| Formula | System | Method | Remark | E<sub>ads</sub> of the molecule (negative = bound) [eV] |
|---|---|---|---|---|
| a-SiO<sub>2</sub> with an OH site density of 4.1 sites/nm² | RuO4 adsorbed on a full inhibitor layer of butyltrihydroxysilane (bound by Si(nBu)(OH)3 + H* → SiC4H11O2* + H2O; 2.8 per nm²), 1.45 nm² surface unit cell | rev-vdW-DF2//r2SCAN+rVV10 | not checked against measurements; one patch of a glass that a learned potential made; the slab has a lower form | -0.32 |